DFT results

1. ScAlGe (Pnma, No. 62): r²SCAN electrons per atom (filled shells, Sc 3d) 2.0, band centre from the Fermi level (filled shells, Sc 3d) -2.06 eV, electrons per atom (filled shells, Al 3p) 2.1, band centre from the Fermi level (filled shells, Al 3p) -4.69 eV, electrons per atom (filled shells, Ge 4s) 1.3, band centre from the Fermi level (filled shells, Ge 4s) -9.63 eV
2. C28H26CuN4O10 (P-1, No. 2): r2SCAN+rVV10 field gradient Vzz (Cu) -14.4 ×10²¹ V/m², field gradient's asymmetry (Cu) 0.12, quadrupole coupling size (Cu) 76.5 MHz, highest NQR line (Cu) 38.3 MHz